Computed values

Calculations on a top Hf atom (originally bonded to already come out onto the surface, 6.3 Å from its site, and has 6 F) carrying 2 Cl (the surface has 2 F fewer) on HfO2(-111) (monoclinic, fluorinated surface, 18.3 F/nm²) (surface: rebuilt, cell area: 1.31 nm²) with r²SCAN+rVV10 (remark: the surface has many rebuilt forms, and lower ones may exist; the surface is metastable, as it has a lower form) yield a Bader partial charge on the hafnium atom of 2.69 e, a summed ligand Bader charge of -1.23 e, an outward shift of the Hf atom of 0.01 Å, a bond length from the Hf atom to its nearest bonded surface atom of 2.17 Å and a Nb(Hf–surface), remaining of 3.
Calculations on a top Hf atom (originally bonded to 5 F and 1 O) carrying 1 CO on amorphous HfO2 with 6.7 F/nm² (lateral cell area of 1.19 nm²) with r²SCAN+rVV10 (remark: a state may be metastable; one patch of a glass that a learned potential made; the surface is metastable, as it has a lower form) yield a Bader partial charge on the hafnium atom of 2.78 e, a summed ligand Bader charge of 0.06 e, an outward shift of the Hf atom of -0.82 Å, a bond length from the Hf atom to its nearest bonded surface atom of 1.99 Å and a Nb(Hf–surface), remaining of 7.
Calculations on a top Hf atom (originally bonded to 6 F) carrying 2 CO on HfF4(100) (1.52 nm² cell) with r²SCAN+rVV10 yield a Bader partial charge on the hafnium atom of 2.89 e, a summed ligand Bader charge of 0.11 e, an outward shift of the Hf atom of 0.07 Å, a bond length from the Hf atom to its nearest bonded surface atom of 2.05 Å and a Nb(Hf–surface), remaining of 5.